First-principles data

Within r²SCAN+rVV10, HCl-covered rutile GeO2(110) (5.6 HCl/nm², initially bare) (cell area 1.07 nm²) (remark: from a provisional projection; sensitive to the slab's thickness) is found to have a pre-modification mean ICOHP of the back bonds to Ge that survive, at surface O that becomes bonded to 1 added H of -7.64 eV and an average O-Ge back-bond ICOHP after surface modification (unbroken bonds, surface O with 1 added H) of -5.30 eV.